HfO4Zr in #7, defect pair of hafnium-site gallium and hafnium-site magnesium, alloy with ordered site occupancy | HSE (remark: the host may rearrange around Ga_Hf–Mg_Hf(+1); the host may rearrange around Mg_Hf(+1); a lower state of Mg_Hf(+1) may be missing) | complex binding energy (positive = bound) for Ga_Hf (q = 0) + Mg_Hf (q = +1) -> (Ga_Hf–Mg_Hf) (q = +1): 1.04 eV
m-HfO2, defect pair of hafnium-site calcium and hafnium-site strontium | HSE (remark: the host may rearrange around Ca_Hf–Sr_Hf(0); the host may rearrange around Ca_Hf(0); the host may rearrange around Sr_Hf(0)) | complex binding energy (positive = bound) for Ca_Hf (q = 0) + Sr_Hf (q = 0) -> (Ca_Hf–Sr_Hf) (q = 0): 0.61 eV
alpha-Al2O3 in R-3c, F on O's site next to Ge on Al's site | HSE (remark: some electrons of F_O–Ge_Al(-4) may be the host's own; some electrons of Ge_Al(-3) may be the host's own) | complex binding energy (positive = bound) for F_O (q = -1) + Ge_Al (q = -3) -> (F_O–Ge_Al) (q = -4): 2.51 eV
zincblende CSi, defect pair of carbon-site boron and the carbon vacancy | HSE | complex binding energy (positive = bound) for B_C (q = -1) + V_C (q = +2) -> (B_C–V_C) (q = +1): 1.15 eV | complex binding energy (positive = bound) for B_C (q = -1) + V_C (q = +1) -> (B_C–V_C) (q = 0): 0.87 eV | complex binding energy (positive = bound) for B_C (q = -1) + V_C (q = 0) -> (B_C–V_C) (q = -1): 0.64 eV
beta-N4Si3 in #176, defect pair of silicon on the nitrogen site and silicon on the nitrogen site | HSE | complex binding energy (positive = bound) for Si_N (q = +1) + Si_N (q = +1) -> (Si_N–Si_N) (q = +2): -0.24 eV | complex binding energy (positive = bound) for Si_N (q = -1) + Si_N (q = +1) -> (Si_N–Si_N) (q = 0): 3.83 eV | complex binding energy (positive = bound) for Si_N (q = -1) + Si_N (q = -1) -> (Si_N–Si_N) (q = -2): 0.36 eV
rutile GeO2 in #136, defect pair of oxygen-site nitrogen and oxygen-site nitrogen | PBE0 | complex binding energy (positive = bound) for N_O (q = 0) + N_O (q = +3) -> (N_O–N_O) (q = +3): 2.78 eV | complex binding energy (positive = bound) for N_O (q = 0) + N_O (q = +2) -> (N_O–N_O) (q = +2): 2.32 eV | complex binding energy (positive = bound) for N_O (q = 0) + N_O (q = 0) -> (N_O–N_O) (q = 0): -0.01 eV | complex binding energy (positive = bound) for N_O (q = -1) + N_O (q = 0) -> (N_O–N_O) (q = -1): 0.07 eV | complex binding energy (positive = bound) for N_O (q = -1) + N_O (q = -1) -> (N_O–N_O) (q = -2): -0.22 eV
α-quartz SiO2 in P3221, C on Si's site next to Ge on Si's site | HSE | complex binding energy (positive = bound) for neutral defects: 0.20 eV
sphalerite-type CdTe, defect pair of tellurium-site phosphorus and the cadmium vacancy | HSE (remark: P_Te–v_Cd(+3) can rearrange into a lower defect; P_Te–v_Cd can rearrange into a lower defect; the host may rearrange around P_Te(+1)) | complex binding energy (positive = bound) for P_Te (q = +1) + V_Cd (q = 0) + 2 h⁺ -> (P_Te–V_Cd) (q = +3): 2.12 eV
α-OSn in #129, defect pair of tin-site gallium and the tin vacancy | HSE | complex binding energy (positive = bound) for Ga_Sn (q = +1) + V_Sn (q = -2) -> (Ga_Sn–V_Sn) (q = -1): 0.95 eV
α-Ge, defect pair of substitutional carbon and substitutional gallium | HSE | complex binding energy (positive = bound) for C_Ge (q = 0) + Ga_Ge (q = -1) -> (C_Ge–Ga_Ge) (q = -1): 0.33 eV
beta-Ga2O3 in C2/m, S on O's site next to Si on Ga's site | PBE0 | complex binding energy (positive = bound) for S_O (q = +2) + Si_Ga (q = +1) -> (S_O–Si_Ga) (q = +3): -1.23 eV | complex binding energy (positive = bound) for S_O (q = 0) + Si_Ga (q = +1) -> (S_O–Si_Ga) (q = +1): -0.49 eV
bixbyite In2O3 in Ia-3, C on O's site next to a vacancy of O | HSE (remark: C_O–v_O(+8) may not be converged; the host may rearrange around C_O–v_O(+8); C_O(+6) may not be converged) | complex binding energy (positive = bound) for Fermi level at the host's own trapped hole's level: -2.73 eV